Computed values

1. Al3Lu (Pm-3m), Lu vacancy defect paired with an interstitial N atom (Vac_Lu–N_i): DFT (r2SCAN) (remark: not checked against measurements) defect formation energy relative to the lowest-energy N site at the Al-rich limit where a native defect becomes spontaneous 0.00 eV, defect formation energy relative to the lowest-energy N site at the Lu-rich limit where a native defect becomes spontaneous 2.67 eV, defect formation energy relative to the lowest-energy N site, with chemical potentials halfway between their extremes 1.15 eV